Simulation summary

## Ruddlesden-Popper Sr3Fe2O6 in I4/mmm
r²SCAN+U results
free path beyond which half of the heat is carried at 300 K by the Boltzmann equation in r2SCAN+U: 23.1 nm
share of the heat-carrying phonons' scattering that is by four-phonon collisions at 300 K by the Boltzmann equation in r2SCAN+U: 9.6 %

## Ce$_3$BiTe$_2$ in P$\bar{3}$m1
r²SCAN+rVV10 results
magnetic moment: 0.2 μB per atom

## Cu5Ge in R32
linear response in r²SCAN results
electron-phonon coupling λ: 0.32

## SrGa$_2$Se$_2$S$_2$ in Cccm
r²SCAN+rVV10 results
magnetic moment: 0.0 μB per atom